DFT results

DFT-r2SCAN run on MgPbNa₂O₄ [P2/m, monoclinic] finished: density = 5.88 g/cm³, energy above the lowest-energy combination of other phases = 32 meV per atom, atomization energy per atom = 4.09 eV per atom